Q: What does scalar-relativistic MP2 give for a free pair of neutral osmium and thallium atoms (lowest state found, impact parameter b = 0, vs. Ecm) (remark: not checked against measurements; lacks spin-orbit coupling, which matters here)?
A: The r_min at 100 eV is 1.290 angstrom.